- oxygen vacancy with 2 incorporated hydrogen atoms near the interface of amorphous La2O3 on amorphous SiO2, 1.6 Å into the a-SiO2 from interface 1: HISS (remark: one site in one model; a metastable level in HSE06; the passivant doesn't stay bonded at the defect; the defect moves or rebonds away from this site; an unsure charge correction; its depth differs with its charge; the same calculation in HSE06 missed its lab check) +4/+2 trap level above the valence band edge of amorphous La2O3 3.78 eV